First-principles data

β′-MoO3 (space group P21/c), Lu substituting for Mo (site 1 of 2), 1 in 8 by r2SCAN+rVV10 (remark: doubtful) => calculated widest gap in the density of states around EF 0.853 eV; vs measured: undoped MoO3 (Pnma): band gap = 2.9 eV (crystalline)